With ωB97M-V//r2SCAN+rVV10, we obtain for W(NtBu)2(NMe2)2 adsorbed on dried amorphous SiO2, with strained, exposed Si and 1.4 free OH per nm² (0.34 intact molecules per nm²) (remark: the same calculation in r2SCAN+rVV10 missed its lab check; one small patch, and a learned potential made the glass; the surface is metastable, as it has a lower form) an electronic adsorption energy ΔE_ads, exothermic negative of -3.43 eV.